At the r2SCAN+U level, CK2Mn3O11V2 (space group P6_3/m, no. 176) shows a per-axis rms displacement of K atoms from equilibrium at 298 K of 0.120 Å, a per-axis rms displacement of Mn atoms from equilibrium at 298 K of 0.089 Å, a per-axis rms displacement of V atoms from equilibrium at 298 K of 0.074 Å, a per-axis rms displacement of C atoms from equilibrium at 298 K of 0.090 Å and a per-axis rms displacement of O atoms from equilibrium at 298 K of 0.105 Å.
According to r2SCAN+rVV10, ClH5Rb6 (space group C2/m, no. 12) has a per-axis rms displacement of Rb atoms from equilibrium at 298 K of 0.177 Å, a per-axis rms displacement of H atoms from equilibrium at 298 K of 0.218 Å and a per-axis rms displacement of Cl atoms from equilibrium at 298 K of 0.166 Å.
According to r2SCAN, the zirconium sulfide Zr9S2 (space group I4_1/amd, no. 141) has a per-axis rms displacement of Zr atoms from equilibrium at 298 K of 0.076 Å and a per-axis rms displacement of S atoms from equilibrium at 298 K of 0.076 Å.
According to r2SCAN, alpha-strontium disilicide has a per-axis rms displacement of Sr atoms from equilibrium at 298 K of 0.107 Å and a per-axis rms displacement of Si atoms from equilibrium at 298 K of 0.092 Å.
At the r2SCAN level, SrMnRhO6 (space group P312) shows a per-axis rms displacement of Sr atoms from equilibrium at 298 K of 0.090 Å, a per-axis rms displacement of Mn atoms from equilibrium at 298 K of 0.072 Å, a per-axis rms displacement of Rh atoms from equilibrium at 298 K of 0.067 Å and a per-axis rms displacement of O atoms from equilibrium at 298 K of 0.092 Å.
At the r2SCAN level, the tantalum iridium silicide TaIrSi (space group F-43m, no. 216) shows a per-axis rms displacement of Ta atoms from equilibrium at 298 K of 0.051 Å, a per-axis rms displacement of Ir atoms from equilibrium at 298 K of 0.052 Å and a per-axis rms displacement of Si atoms from equilibrium at 298 K of 0.065 Å.
According to r2SCAN, H2O6STh (space group Pnma, no. 62) has a per-axis rms displacement of Th atoms from equilibrium at 298 K of 0.080 Å, a per-axis rms displacement of H atoms from equilibrium at 298 K of 0.200 Å, a per-axis rms displacement of S atoms from equilibrium at 298 K of 0.084 Å and a per-axis rms displacement of O atoms from equilibrium at 298 K of 0.122 Å.
According to r2SCAN, the barium copper scandium selenide BaCuScSe3 (space group Cmcm, no. 63) has a per-axis rms displacement of Ba atoms from equilibrium at 298 K of 0.107 Å, a per-axis rms displacement of Cu atoms from equilibrium at 298 K of 0.119 Å, a per-axis rms displacement of Sc atoms from equilibrium at 298 K of 0.096 Å and a per-axis rms displacement of Se atoms from equilibrium at 298 K of 0.092 Å.
According to r2SCAN+rVV10, the lanthanum manganese gallium selenide La3MnGaSe7 (space group P6_3, no. 173) has a per-axis rms displacement of La atoms from equilibrium at 298 K of 0.100 Å, a per-axis rms displacement of Mn atoms from equilibrium at 298 K of 0.109 Å, a per-axis rms displacement of Ga atoms from equilibrium at 298 K of 0.100 Å and a per-axis rms displacement of Se atoms from equilibrium at 298 K of 0.098 Å.
At the r2SCAN level, BLa3O9W (space group P6_3, no. 173) shows a per-axis rms displacement of La atoms from equilibrium at 298 K of 0.077 Å, a per-axis rms displacement of W atoms from equilibrium at 298 K of 0.066 Å, a per-axis rms displacement of B atoms from equilibrium at 298 K of 0.081 Å and a per-axis rms displacement of O atoms from equilibrium at 298 K of 0.103 Å.
At the r2SCAN level, BaCa2Y6O12 (space group P-6) shows a per-axis rms displacement of Ba atoms from equilibrium at 298 K of 0.097 Å, a per-axis rms displacement of Ca atoms from equilibrium at 298 K of 0.089 Å, a per-axis rms displacement of Y atoms from equilibrium at 298 K of 0.066 Å and a per-axis rms displacement of O atoms from equilibrium at 298 K of 0.085 Å.
At the r2SCAN level, the copper gold gallium oxide CuAuGa2O4 (space group P-6m2, no. 187) shows a per-axis rms displacement of Cu atoms from equilibrium at 298 K of 0.099 Å, a per-axis rms displacement of Au atoms from equilibrium at 298 K of 0.073 Å, a per-axis rms displacement of Ga atoms from equilibrium at 298 K of 0.064 Å and a per-axis rms displacement of O atoms from equilibrium at 298 K of 0.069 Å.
According to r2SCAN+U, La2CoMnO6 (lanthanum cobalt manganese oxide) (space group P2_1/c, no. 14) has a per-axis rms displacement of La atoms from equilibrium at 298 K of 0.072 Å, a per-axis rms displacement of Co atoms from equilibrium at 298 K of 0.062 Å, a per-axis rms displacement of Mn atoms from equilibrium at 298 K of 0.055 Å and a per-axis rms displacement of O atoms from equilibrium at 298 K of 0.084 Å.
According to r2SCAN, the silver zinc fluoride Ag2Zn3F8 (space group C2/m, no. 12) has a per-axis rms displacement of Ag atoms from equilibrium at 298 K of 0.162 Å, a per-axis rms displacement of Zn atoms from equilibrium at 298 K of 0.136 Å and a per-axis rms displacement of F atoms from equilibrium at 298 K of 0.156 Å.
According to r2SCAN, ZnB4O7 (space group Cmcm) has a per-axis rms displacement of Zn atoms from equilibrium at 298 K of 0.065 Å, a per-axis rms displacement of B atoms from equilibrium at 298 K of 0.057 Å and a per-axis rms displacement of O atoms from equilibrium at 298 K of 0.059 Å.
At the r2SCAN level, the cobalt aluminum silicide Co6Al5Si (space group Cmmm, no. 65) shows a per-axis rms displacement of Co atoms from equilibrium at 298 K of 0.059 Å, a per-axis rms displacement of Al atoms from equilibrium at 298 K of 0.061 Å and a per-axis rms displacement of Si atoms from equilibrium at 298 K of 0.063 Å.